DFT results

crystal  case  theory  remark  infrared intensity (per cell, summed over both in-plane directions) [km/mol]
clean Si(001)-(2×1) surface  band of the scissor of SiH2 bonded to Ge and Si (mixed with the scissor of SiH2 bonded to Si; one mode per cell) at the reacting site after the step Si2H6(g) → Si2H5* + H* (at the two atoms of one dimer (bare Si and bare Ge)), 2.4 nm² cell  DFT (PBEsol)  not checked against measurements; the product may have lower forms; rough, from few k-points  76